At the r²SCAN+D3(BJ)-ATM level, the (010) surface of Ca2ZnO3 (Immm) (14.0 Å film) shows an E_surf of 0.85 J m⁻².
At the r²SCAN+rVV10 level, a (100)-oriented surface of Ni₂AuIn₂ (P4/mbm, tetragonal) (3.4 Å thick) shows an E_surf of 1.59 J m⁻².